Calculated properties

a 6-atom Ta cluster on monolayer WS2 was studied in r2SCAN+rVV10 (remark: this method missed its lab check; reactions weren't searched for, so a lower one may exist), where its relative energy of the surface-bond-cleaving geometry versus the lowest-lying intact geometry equals -1.40 eV.
Within r2SCAN+rVV10, a 4-atom W cluster on a free monolayer of MoS2, with one top S in 16 missing (remark: this method missed its lab check; reactions weren't searched for, so a lower one may exist) is found to have a relative energy of the surface-bond-cleaving geometry versus the lowest-lying intact geometry of -1.79 eV.